C [Fd-3m], Nb on C's site, charge -1, spin 1, about Td symmetry, nucleus: C with 3 C at 1.49 Å and 1 Nb at 1.90 Å, 1.9 Å from the atom with the most spin, mean of 4 alike by DD-PBE0 on HSE06 geometries => isotropic ¹³C hyperfine coupling a -11.1 MHz, axial ¹³C hyperfine coupling b (A∥ = a + 2b) 0.31 MHz, net spin on the atom (in its Voronoi cell) 0.050 electrons
amorphous In-Zn-O with In:Zn = 5:1, Zn atom (neighbours O at 1.95, 2.00 and 2.07 Å; H at 1.65 Å; nearest metal In at 3.10 Å; 1.65 Å from the defect) at an O vacancy holding two H (charge 0; as two H on metals; the missing O was bonded to 2 In and 1 Zn; nearest metals Zn at 2.0 Å, In at 2.2 Å, In at 2.5 Å, Zn at 2.7 Å and In at 3.5 Å) by DFT-r2SCAN (remark: not checked against measurements; a learned potential made the glass; includes a lasting rearrangement of the glass; with the core hole its sign may differ) => initial-state Zn 1s binding-energy shift (relative to its element's mean in the defect-free film) 0.56 eV, initial-state Zn 1s binding-energy shift (relative to the same atom without the defect) 0.64 eV
an O vacancy near the interface of SiO2 on the polar faces of Al0.25Ga0.75N, 3.0 Å into the amorphous SiO2 from interface 1, the metal face, (0001), of Al0.25Ga0.75N against SiO2, total charge 0, reaction: Si-Si + a free H atom → Si• + H-Si, or a bridge of H by HISS + transition-state theory with a kT/h prefactor (remark: one path at one site in one model; not checked against measurements) => log10 of the zero-point-corrected forward rate per second (at 125 °C) 9.8, log10 of the zero-point-corrected forward rate per second (at 400 °C) 11.3, log10 of the zero-point-corrected reverse rate per second (at 125 °C) 4.9, log10 of the zero-point-corrected reverse rate per second (at 400 °C) 8.4
aqueous cleavage of the Si-O bond of Si(OH)3-OAs(OH)2 (a cluster model of arsenic-doped oxide) by H3PO4 with H3O⁺, 3 extra explicit H2O, [preassociated etchant] = 1 M, associative mechanism by r2SCAN-D4/SMD//B3LYP-D4 (remark: this method missed its lab check) => Gibbs energy of the first transition state relative to the separated reactants (Si-O forms and H transfer, 25 °C) 40.1 kJ/mol, Gibbs energy of the intermediate relative to the separated reactants (adduct, 25 °C) 30.0 kJ/mol, Gibbs energy of the second transition state relative to the separated reactants (Si-O breaks and 2 H transfers, 25 °C) 49.4 kJ/mol, Gibbs energy of the product complex relative to the separated reactants (25 °C) 4.8 kJ/mol
tantalum carbide [Fm$\bar{3}$m], isolated [110] wire in vacuum, 1.04 nm in diameter,, 24-atom Ta$_{12}$C$_{12}$ repeat unit by DFT-r2SCAN => mean change in bond length on relaxing from the ideal cut -2.0 %, largest distance between nuclei across the wire 9.4 Å
amorphous Ga-Zn-O with Ga:Zn = 1:2, O atom (bonded to 1 Ga and 2 Zn; to 1 Ga and 3 Zn without the defect; 3.77 Å from the defect) at interstitial H (charge -1; as a hydroxyl; nearest metals Zn at 2.4 Å, Zn at 2.4 Å, Zn at 2.4 Å, Zn at 2.7 Å and Ga at 2.9 Å) by DFT-r2SCAN (remark: not checked against measurements; a learned potential made the glass; it may ionize in a larger cell; metals trap two of the electrons, and in HSE06 such forms are almost never as stable as charge +1; includes a lasting rearrangement of the glass; without the cell's charged background, about 0.2 eV higher per unit of positive charge; with the core hole its sign may differ) => initial-state O 1s binding-energy shift (relative to its element's mean in the defect-free film) -0.43 eV, initial-state O 1s binding-energy shift (relative to the same atom without the defect) -0.21 eV
cubic indium oxide, vacancy–silicon complex (VIn–SiIn), charge -2, C1 symmetry, local vibrational mode: the 3rd highest of 4 by HSE06 at r2SCAN's lattice (remark: its lab check passed, but had no case like this) => harmonic wavenumber 830 cm-1
aqueous [Ru(C2H7NO)(OH)(H2O)4]⁺, octahedral, singlet, ligand bound by 1 amine N, protonated at alcohol O; ligand, in any protonation state: ethanolamine by ωB97M-V/SMD//B3LYP-D4 with no outer waters => Wiberg bond order from Ru to the ligand's amine N 0.43, Wiberg bond order from Ru to hydroxide 0.41, lowest Wiberg bond order from Ru to water 0.23, highest Wiberg bond order from Ru to water 0.29
reaction [Cr(C$_{4}$H$_{5}$O$_{6}$)(H$_{2}$O)$_{4}$]²⁺ ⇌ [Cr(C$_{4}$H$_{4}$O$_{6}$)(H$_{2}$O)$_{4}$]⁺ + H⁺ in aqueous solution, ligand, in any protonation state: L-tartrate by ωB97M-V/SMD//B3LYP-D4 with no outer waters and a literature proton hydration energy (remark: this method missed its lab check; the method's mean absolute error on like measurements is 4.1 log units) => pKa at 25 °C -8.9, standard Gibbs energy of reaction at 25 °C -50.6 kJ/mol
amorphous InGaZnO_x (In/Ga/Zn molar ratio 1/4/1), O atom (bonded to 3 Ga; 3.24 Å from the defect) at an O vacancy (charge 0; the missing O was bonded to 1 In, 1 Ga and 1 Zn; nearest metals Ga at 1.5 Å, In at 1.6 Å, Zn at 2.2 Å, Ga at 3.3 Å and Ga at 3.6 Å) by DFT-r2SCAN (remark: such values missed their lab check; a learned potential made the glass) => quadrupole coupling C_Q of ¹⁷O 5.57 MHz, field-gradient asymmetry η 0.17
1T-hafnium disulfide [P$\bar{3}$m1], cadmium incorporated on the hafnium sublattice (CdHf) by DFT-HSE06 (remark: a further charge may be stable) => highest stable charge 0.00 e, lowest stable charge -2 e
amorphous InGaZnO_x (In/Ga/Zn molar ratio 2/3/1), O atom (bonded to 3 Ga; 3.47 Å from the defect) at interstitial H (charge +1; as a hydroxyl; nearest metals Ga at 2.4 Å, Ga at 2.5 Å, In at 2.7 Å, Ga at 2.9 Å and Ga at 3.0 Å) by DFT-r2SCAN (remark: such values missed their lab check; a learned potential made the glass) => quadrupole coupling C_Q of ¹⁷O 3.97 MHz, field-gradient asymmetry η 0.67
amorphous InGaZnO_x (In/Ga/Zn molar ratio 1/3/2), O atom (bonded to 1 In, 1 Ga and 2 Zn at 1.86 to 2.20 Å), melt-quench model no. 6, without defects by DFT-r2SCAN (remark: such values missed their lab check; a learned potential made the glass) => quadrupole coupling C_Q of ¹⁷O 4.34 MHz, field-gradient asymmetry η 0.43
P in place of Ru at the Σ = 7 (321) symmetric tilt grain boundary (tilt axis [$\bar{1}$11]) in CsCl-type RuAl, Ru substitutional site, 1.1 Å off the boundary plane, 1 solute/1.00 nm² by DFT-r2SCAN (remark: not checked against measurements) => segregation energy from a substitutional site in bulk RuAl (negative if bound) -1.27 eV
amorphous InGaZnO_x (In/Ga/Zn molar ratio 4/1/1), O atom (bonded to 5 In; 2.71 Å from the defect) at interstitial H (charge -1; as H on metal; nearest metals Ga at 1.6 Å, In at 2.0 Å, In at 3.1 Å, In at 3.3 Å and In at 3.4 Å) by HSE06 on r2SCAN geometries (remark: such values missed their lab check; a learned potential made the glass; usually not the lowest form at this charge; includes a lasting rearrangement of the glass) => quadrupole coupling C_Q of ¹⁷O 1.70 MHz
hydroxylated α-Al$_{2}$O$_{3}$(1$\bar{1}$02) surface, 4.1 terminal OH groups and 4.1 bridging OH groups per nm², ordered monolayer of the aminosilane C14H16F17NSi (O-H* + R-SiMe2(NMe2) → O-SiMe2R* + HNMe2, R = 1H,1H,2H,2H-perfluorodecyl) by r2SCAN+rVV10 on rev-vdW-DF2 geometries (remark: not checked against measurements; a small difference, which magnifies errors) => reaction energy per added molecule (on going from 2.05 to 2.74 per nm², negative if favourable) -1.4 eV
H$_{3}$O⁺-assisted cleavage of the Si–N bond of SiF$_{3}$-NHSiF$_{3}$ (a Si3N4 model cluster) by HF in water, 3 extra explicit H2O, [preassociated etchant] = 1 M, associative mechanism by LC-ωPBE-D3(BJ)/SMD//B3LYP-D4 (remark: this method missed its lab check; in ωB97M-V/SMD it lies below a neighboring minimum, so is no barrier from that side) => Gibbs energy of the first transition state relative to the separated reactants (Si-F forms and H transfer, 25 °C) 30.2 kJ/mol
bare Ru(0001), band of the torsion of CH3 bonded to three Ru (2 modes per cell) at the reacting site before the step AlMe2* → AlMe* + Me* (earlier: AlMe3 monomer dissociates at its bond to Me), 1.0 nm² cell by DFT-PBEsol (remark: such values missed their lab check in r2SCAN+rVV10; one Me had left the Al atom beforehand, which the equation doesn't show; other bonds also changed, which the equation doesn't show) => harmonic wavenumber (intensity-weighted mean) 495 cm-1
silicon carbide [P6$_{3}$mc], niobium replacing silicon at the carbon-core 90° Shockley partial basal dislocation, 4H polytype, Burgers vector 1/3⟨1-100⟩, line along ⟨11-20⟩, glide plane (0001), core structure: glide set, with the double-period reconstruction, one defect per 12.3 Å of line by DFT-r2SCAN (remark: this method missed its lab check in Si; an electronic state is unsure) => binding energy to the dislocation (positive if they attract, Fermi level at mid-gap, charge -1 at the core and +1 in the bulk) 1.52 eV, binding energy to the dislocation (positive if they attract, charge +1) 0.94 eV, binding energy to the dislocation (positive if they attract, charge 0) 1.52 eV, binding energy to the dislocation (positive if they attract, charge -1) 3.13 eV
the aqueous cleavage of the Si-Si bond of Si(SiH3)F2-SiH3 (a cluster model of silicon) by OH⁻, no further explicit waters, etchant at 1 mol/L, associative path by r2SCAN-D4/SMD//B3LYP-D4 (remark: this method missed its lab check; with so few waters the barrier may be far off) => Gibbs energy barrier at 25 °C (largest rise from the reactants or any minimum reached first) 35.0 kJ/mol, log10 of the Eyring rate per bond in s⁻¹ (25 °C, 1 mol/L of etchant) 6.7
wurtzite indium nitride, oxygen in an interstitial position (O$_{i}$), orientation-averaged, 1E20 defects/cm3, defect charge +1 e, 1 unpaired e⁻, free-carrier scattering not included by PBEsol (partly with r2SCAN force constants) + T-matrix and Boltzmann transport (remark: the same calculation in r2SCAN missed its lab check on dopants that give free carriers; the defect's scattering is probably a little low; leaves out scattering by the defect's spin or reorientation; from a small supercell, whose images affect the defect strongly; the host's gap nearly or wholly closes in this functional; rough, as an atom is too loosely held to be harmonic) => lattice thermal conductivity at 300 K (free paths limited by boundaries to 20 nm) 9.00 W/(m K), lattice thermal conductivity at 300 K (free paths limited by boundaries to 100 nm) 18.5 W/(m K), lattice thermal conductivity at 300 K (free paths limited by boundaries to 1000 nm) 31.9 W/(m K)
Ga$_{2}$O$_{3}$ in the amorphous phase, Ga atom (bonded to 5 O; 3.25 Å from the defect) at interstitial H (charge -1; as H on metal; nearest metals Ga at 1.5 Å, Ga at 2.5 Å, Ga at 2.8 Å, Ga at 3.0 Å and Ga at 3.2 Å) by DFT-r2SCAN (remark: such values missed their lab check; a learned potential made the glass; usually not the lowest form at this charge; includes a lasting rearrangement of the glass) => quadrupole coupling C_Q of ⁷¹Ga 17.7 MHz, field-gradient asymmetry η 0.24
β-Si$_{3}$N$_{4}$(0001) surface with 6.0 NH$_{2}$ and 6.0 NH groups per nm², C atom (in C8H11O2Si; bonded to H and 2 C; one of 5 alike) of the adsorbed product of the step N-H* + SiPh(OMe)3 → N-SiPh(OMe)2* + MeOH, adsorption density 0.67 nm⁻² by r2SCAN ΔSCF on r2SCAN+rVV10 geometries (remark: not checked against measurements; the product may have lower forms) => core-level C 1s binding-energy shift (relative to C bonded to H and 2 C in gaseous SiPh(OMe)3, a mean over 2 such atoms) -1.12 eV, initial-state part of the C 1s shift (relative to C bonded to H and 2 C in gaseous SiPh(OMe)3, a mean over 2 such atoms) -0.29 eV, final-state (screening) part of the C 1s shift (relative to C bonded to H and 2 C in gaseous SiPh(OMe)3, a mean over 2 such atoms) -0.83 eV
baddeleyite-type hafnium oxide, tungsten–calcium complex (WHf–CaHf), lowest-energy configuration for each charge state by DFT-r2SCAN (remark: not checked against measurements) => relaxation volume (charge -2, Fermi level at the valence band top) 7.5 Å³, relaxation volume (charge -2, Fermi level at the conduction band bottom) 5.8 Å³